Calculated properties

ωB97M-V/SMD//B3LYP-D4 run on cleavage of the Si–Si bond in the Si cluster model Si(SiH3)F2-SiH3 by aqueous HF2⁻, plus 2 explicit H2O, etchant conc. 1 M, proceeding associatively (remark: this method missed its lab check; the change with temperature is unreliable) finished: largest free energy barrier at 80 °C measured from the reactants or any preceding minimum = 63.3 kJ mol⁻¹, log10(k_Eyring/s⁻¹) per bond at 80 °C with 1 mol/L etchant = 3.5
ωB97M-V/SMD//B3LYP-D4 run on H3PO4-mediated Zr–O bond scission in the ZrO2 model cluster Zr(OH)3-OZr(OH)3 in water, 4 extra explicit H2O, [etchant] = 1 M, incoming ligand coordinates to the metal first (remark: this method missed its lab check; the change with temperature is unreliable; a lower path may exist; the metal has fewer neighbors than in many solids, so may react far more easily than its film; the metal may hold too few waters; ωB97M-V's barriers on metals are below measured ones; forms with a further bridge, which can be much lower, were left out) finished: Gibbs free energy barrier at 80 °C (largest rise from the reactants or any preceding minimum, including off-path minima) = 59.9 kJ mol⁻¹, log10(k_Eyring/s⁻¹) per bond at 80 °C with 1 mol/L etchant = 4.0, Gibbs free energy barrier at 160 °C (largest rise from the reactants or any preceding minimum, including off-path minima) = 61.4 kJ mol⁻¹, log10(k_Eyring/s⁻¹) per bond at 160 °C with 1 mol/L etchant = 5.6
ωB97M-V/SMD//B3LYP-D4 run on the aqueous cleavage of the Si-N bond of Si(OH)3-N(SiH3)2 (a cluster model of silicon nitride) by acetic acid, 3 further explicit waters, etchant at 1 mol/L, associative path (remark: this method missed its lab check; the change with temperature is unreliable; ωB97M-V's Si-N barriers are far below those from measured etch rates) finished: largest free energy barrier at 80 °C measured from the reactants or any preceding minimum = 91.7 kJ mol⁻¹, log10(k_Eyring/s⁻¹) per bond at 80 °C with 1 mol/L etchant = -0.7
ωB97M-V/SMD//B3LYP-D4 run on the aqueous cleavage of the Si-O bond of Si(OH)3-OC(O)CH3 (a cluster model of deposited SiO2) by HF2⁻, 3 further explicit waters, etchant at 1 mol/L, associative path (remark: this method missed its lab check; the change with temperature is unreliable) finished: largest free energy barrier at 80 °C measured from the reactants or any preceding minimum = 34.8 kJ mol⁻¹, log10(k_Eyring/s⁻¹) per bond at 80 °C with 1 mol/L etchant = 7.7
ωB97M-V/SMD//B3LYP-D4 run on aqueous cleavage of the Si-O bond of SiF3-OAl(OH)3⁻ (a cluster model of a silicate of Al) by F⁻, plus 3 explicit H2O, etchant conc. 1 M, proceeding associatively (remark: this method missed its lab check; the change with temperature is unreliable; continuum solvation is poor at so high a charge; the metal has fewer neighbors than in many solids, so may react far more easily than its film; the metal may hold too few waters; forms with a further bridge, which can be much lower, were left out) finished: largest free energy barrier at 80 °C measured from the reactants or any preceding minimum = 62.5 kJ mol⁻¹, log10(k_Eyring/s⁻¹) per bond at 80 °C with 1 mol/L etchant = 3.6
ωB97M-V/SMD//B3LYP-D4 run on the aqueous oxidation of the Si-H bond of Si(OSiH3)3-H (a cluster model of silicon's native oxide) by Br2, 3 further explicit waters, etchant at 1 mol/L, one-step oxidation (remark: this method missed its lab check; the change with temperature is unreliable) finished: largest free energy barrier at 80 °C measured from the reactants or any preceding minimum = 75.0 kJ mol⁻¹, log10(k_Eyring/s⁻¹) per bond at 80 °C with 1 mol/L etchant = 1.8
ωB97M-V/SMD//B3LYP-D4 run on the aqueous cleavage of the Si-Si bond of SiH2F-SiH3 (a cluster model of silicon) by acid hydrolysis with H3O⁺, 3 further explicit waters, etchant at 1 mol/L, associative path (remark: this method missed its lab check; the change with temperature is unreliable; probably too high, as the hydronium must stay beside the bond) finished: largest free energy barrier at 80 °C measured from the reactants or any preceding minimum = 165.5 kJ mol⁻¹, log10(k_Eyring/s⁻¹) per bond at 80 °C with 1 mol/L etchant = -11.6, largest free energy barrier at 160 °C measured from the reactants or any preceding minimum = 181.5 kJ mol⁻¹, log10(k_Eyring/s⁻¹) per bond at 160 °C with 1 mol/L etchant = -8.9
ωB97M-V/SMD//B3LYP-D4 run on cleavage of the Si–N bond of the silicon nitride cluster model Si(OH)3-NHSiH3 by HF in aqueous solution, no explicit water beyond the model, etchant concentration 1 mol·L⁻¹, associative mechanism (remark: this method missed its lab check; the change with temperature is unreliable; ωB97M-V's Si-N barriers are far below those from measured etch rates) finished: largest free energy barrier at 80 °C measured from the reactants or any preceding minimum = 56.9 kJ mol⁻¹, log10(k_Eyring/s⁻¹) per bond at 80 °C with 1 mol/L etchant = 4.4
ωB97M-V/SMD//B3LYP-D4 run on the aqueous cleavage of the In-O bond of In(OH)F(H2O)-OIn(OH)2(H2O) (a cluster model of In2O3) by water, 3 further explicit waters, in pure water, hydrolysis (remark: this method missed its lab check; the change with temperature is unreliable; the metal has fewer neighbors than in many solids, so may react far more easily than its film; the metal may hold too few waters; ωB97M-V's barriers on metals are below measured ones; forms with a further bridge, which can be much lower, were left out) finished: largest free energy barrier at 80 °C measured from the reactants or any preceding minimum = 39.0 kJ mol⁻¹, log10 of the reaction rate per bond in 1/s from the Eyring equation for pure water at 80 °C = 7.1, largest free energy barrier at 160 °C measured from the reactants or any preceding minimum = 40.9 kJ mol⁻¹, log10 of the reaction rate per bond in 1/s from the Eyring equation for pure water at 160 °C = 8.0
ωB97M-V/SMD//B3LYP-D4 run on the aqueous cleavage of the Si-O bond of Si(CH2Cl)(CH3)2-OSiH3 (a cluster model of a silylated oxide or low-k film) by acid hydrolysis with H3O⁺, 3 further explicit waters, etchant at 1 mol/L, direct path with no adduct (remark: this method missed its lab check; the change with temperature is unreliable; probably too high, as the hydronium must stay beside the bond) finished: largest free energy barrier at 80 °C measured from the reactants or any preceding minimum = 105.6 kJ mol⁻¹, log10(k_Eyring/s⁻¹) per bond at 80 °C with 1 mol/L etchant = -2.8, largest free energy barrier at 160 °C measured from the reactants or any preceding minimum = 118.2 kJ mol⁻¹, log10(k_Eyring/s⁻¹) per bond at 160 °C with 1 mol/L etchant = -1.3
ωB97M-V/SMD//B3LYP-D4 run on the aqueous cleavage of the Ge-O bond of Ge(GeH3)2(OH)-OGeH3 (a cluster model of germanium's native oxide) by OH⁻, 3 further explicit waters, etchant at 1 mol/L, associative path (remark: this method missed its lab check; the change with temperature is unreliable) finished: largest free energy barrier at 80 °C measured from the reactants or any preceding minimum = 51.1 kJ mol⁻¹, log10(k_Eyring/s⁻¹) per bond at 80 °C with 1 mol/L etchant = 5.3
ωB97M-V/SMD//B3LYP-D4 run on cleavage of the Si–Ge bond by aqueous F⁻ in the SiH2F-GeH3 cluster model of SiGe, plus 3 explicit H2O, etchant conc. 1 M, proceeding associatively (remark: this method missed its lab check; the change with temperature is unreliable; ωB97M-V's barriers for Ge and SiGe are far above those from measured etch rates) finished: largest free energy barrier at 80 °C measured from the reactants or any preceding minimum = 41.7 kJ mol⁻¹, log10(k_Eyring/s⁻¹) per bond at 80 °C with 1 mol/L etchant = 6.7